Computed values

* RbYIn₂Cl₆ (R3, #146): vdW-DF-cx theoretical energy gap 3.85 eV
* antifluorite rubidium monoxide (Fm-3m, #225), at 2 GPa: PBEsol theoretical energy gap 1.70 eV
* Hg2Zn3Se3Te2 (R3m): r2SCAN theoretical energy gap 0.00 eV
* ordered AgCNSe₀.₅S₀.₅ (Pm, #6): HSE06 theoretical energy gap 3.11 eV